Calculated properties

LiCuIn₂Te₄ (space group I4̄); DFT-HSE06 (remark: doubtful: it includes the strain energy of another functional's geometry); E_mix (ref. CuInTe₂ and LiInTe₂, both I4̄2d) 4.569 meV per atom